First-principles data

| compound | space group | case | functional | remark | result |
|---|---|---|---|---|---|
| 1T-HfS2 | P-3m1 | Y on Hf's site | DD-RSH-CAM | - | distance from the Y atom to its nearest neighbour, S (charge -1) 2.66 Å; displacement of the Y atom from the lattice site (charge -1) 0.00 Å |
| baddeleyite-type HfO<sub>2</sub> | - | W dopant on a Hf site, charge +2, no free-carrier scattering, 1e20 defects/cm³, averaged over directions | HSE06 (partly with r²SCAN force constants) + T-matrix and Boltzmann transport | the same calculation in r2SCAN missed its lab check on dopants that give free carriers; the defect's scattering is probably a little low; the change in the bonds probably reaches beyond the atoms calculated; the host's anharmonic force constants fit less well than usual | reduction of the lattice thermal conductivity at 300 K 8.3 %; added thermal resistivity at 300 K 6.9 m K/kW |
| hydrogen-passivated Si(111) surface with one H per outermost Si atom | - | O atom (in C2H5O2; bonded to C, and to Si of the surface) of reacted acetic acid (turned into C2H5O2 (with H from the slab, on Si)), coverage 0.87 per nm² | r²SCAN ΔSCF on r²SCAN+rVV10 geometries | not checked against measurements; other products may be lower | core-level O 1s binding-energy shift (relative to O bonded to C in gaseous AcOH) -1.78 eV; initial-state part of the O 1s shift (relative to O bonded to C in gaseous AcOH) 0.72 eV; final-state (screening) part of the O 1s shift (relative to O bonded to C in gaseous AcOH) -2.50 eV |
| amorphous InGaZnO4 | - | O atom (neighbours Ga at 1.83 Å (which has 4 O), Zn at 1.98 Å (5 O), In at 2.04 Å (5 O)), defect-free, quenched sample 3, 1 eV broadening, energy scale calibrated to ZnO's measured peak | LAK with a full core hole on r²SCAN geometries | such values missed their lab check; a learned potential made the glass | peak energy of the O K-edge absorption (5th of 5 peaks) 546.5 eV |
| amorphous 5:1:6 indium-gallium-zinc oxide | - | Zn atom (bonded to 4 O; 3.59 Å from the defect) at an O vacancy holding one H (charge +1; as H on metal; the missing O was bonded to 1 In, 1 Ga and 1 Zn; nearest metals Ga at 1.8 Å, In at 2.0 Å, Zn at 2.8 Å, In at 3.4 Å and Zn at 3.7 Å) | r2SCAN meta-GGA | such values missed their lab check; a learned potential made the glass; the sign means little, as η is near 1 | quadrupole coupling C_Q of ⁶⁷Zn 18.2 MHz; field-gradient asymmetry η 0.90 |
| amorphous In-Zn oxide (In:Zn = 1:3) | - | O atom (bonded to 4 Zn; 3.18 Å from the defect) at an O vacancy holding one H (charge -1; as H on metal; the missing O was bonded to 1 In and 3 Zn; nearest metals Zn at 1.5 Å, Zn at 1.7 Å, Zn at 1.8 Å, Zn at 2.6 Å and Zn at 2.9 Å) | r2SCAN meta-GGA | such values missed their lab check; a learned potential made the glass; metals trap two of the electrons, and in HSE06 such forms are almost never as stable as charge +1 | quadrupole coupling C_Q of ¹⁷O 2.09 MHz; field-gradient asymmetry η 0.15 |
| SiH<sub>2</sub>I* on Si-terminated t-MoSi<sub>2</sub>(112) | - | - | rev-vdW-DF2 | - | net Bader charge on the adsorbate -0.09 e; work function change on adsorption (one adsorbate per 1.24 nm²) 0.13 eV; highest harmonic wavenumber of the adsorbate 2142 cm-1 |
| gaseous NiCl2(cod)⁻ | - | doublet, anion of: dichloro(1,5-cyclooctadiene)nickel | ωB97X-D3(BJ) | - | zero-point energy 5.042 eV |
| amorphous In-Ga-Zn oxide (In:Ga:Zn = 5:1:3) | - | O atom (bonded to 3 In at 2.07 to 2.10 Å), defect-free, quenched sample 2 | r²SCAN with semicore states | such values missed their lab check; a learned potential made the glass | quadrupole coupling C_Q of ¹⁷O 3.62 MHz |
| bare TiN(100) | - | reaction MoO2Br2 → MoO2Br* + Br* at a full inhibitor layer of bis(dimethylamino)dimethylsilane (bound by SiMe2(NMe2)2 → SiC4H12N* + C2H6N*; 1.1 per nm²), 1.78 nm² cell, gas at 10 Pa | transition-state theory on r²SCAN+rVV10 | not checked against measurements; from a constrained structure, not a true saddle; with estimated vibrations | Arrhenius activation energy of the reaction from the adsorbed state (400 °C) 0.40 eV; log10 of the prefactor of the reaction from the adsorbed state in s⁻¹ (400 °C) 13.2; log10 of the rate constant of the reaction from the adsorbed state in s⁻¹ (400 °C) 10.2; log10 of the reverse rate constant in s⁻¹ (400 °C) 7.9; log10 of the forward rate per site in s⁻¹, ignoring the reverse reaction (400 °C) 4.1 |
| α-PdCl<sub>2</sub>(110) surface | - | reaction Pd* + 2 Cl* + PMe3(g) → Pd vacancy + PdCl2(PMe3)(g) at a top Pd atom (originally bonded to 4 Cl), 1.55 nm² cell | HSE06-D3(BJ)//r²SCAN+rVV10 | not checked against measurements | overall reaction energy per atom removed 2.32 eV |
| substrate-free ZrO<sub>2</sub> film with a thickness of 10 cation layers, cut parallel to the (101) plane of the polar Pca21 crystal | - | polar axis c, bare, faces named by its polarization as cut | r²SCAN+rVV10 | not checked against measurements; the film left that phase as it relaxed, and what it became depends on the search | mean cation Bader charge in cation layer 1 (counted from the polarization's positive face) 2.59 e; mean cation Bader charge in cation layer 2 (counted from the polarization's positive face) 2.67 e; mean cation Bader charge in cation layer 3 (counted from the polarization's positive face) 2.68 e; mean cation Bader charge in cation layer 4 (counted from the polarization's positive face) 2.68 e; mean cation Bader charge in cation layer 5 (counted from the polarization's positive face) 2.68 e; mean cation Bader charge in cation layer 6 (counted from the polarization's positive face) 2.68 e |
| amorphous In-Ga-Zn oxide (In:Ga:Zn = 1:1:4) | - | Ga atom (with a share of the trapped electrons; neighbours O at 1.88, 1.92 and 2.00 Å; nearest metal In at 2.82 Å; 1.39 Å from the defect) at an O vacancy (charge 0; the missing O was bonded to 1 In, 1 Ga and 1 Zn; nearest metals Ga at 1.4 Å, In at 1.8 Å, Zn at 2.5 Å, In at 3.5 Å and In at 3.5 Å) | LAK ΔSCF on r²SCAN geometries | not checked against measurements; a learned potential made the glass | core-level Ga 2p binding-energy shift (relative to its element's mean in the defect-free film) -0.38 eV |
| amorphous 2:1:2 indium-gallium-zinc oxide | - | Zn atom (neighbours O at 1.91, 1.99, 1.99 and 2.01 Å; nearest metal Zn at 2.83 Å; 3.65 Å from the defect) at interstitial H (charge +1; as a hydroxyl; nearest metals Zn at 2.5 Å, Zn at 2.5 Å, Zn at 2.5 Å, In at 2.6 Å and In at 2.7 Å) | r2SCAN meta-GGA | not checked against measurements; a learned potential made the glass; the structure isn't a minimum in HSE06; without the cell's charged background, about 0.2 eV higher per unit of positive charge; with the core hole its sign may differ | initial-state Zn 1s binding-energy shift (relative to its element's mean in the defect-free film) 0.00 eV; initial-state Zn 1s binding-energy shift (relative to the same atom without the defect) 0.17 eV |
| OH-terminated amorphous Al<sub>2</sub>O<sub>3</sub> (7.2 OH nm⁻²) | - | reaction O-H* + MoO2Br2 → O-MoO2Br* + HBr, 1.11 nm² cell | r²SCAN+rVV10 | one patch of a glass that a learned potential made; other bonds change too; the slab has a lower form | length of the new Mo-O bond in the product 1.79 Å |
| gaseous GaCl2(NC4H8) | - | name: dichloro(pyrrolidino)gallium | B2GP-PLYP-D3(BJ)//ωB97X-D3(BJ) | - | vertical ionization energy 8.71 eV |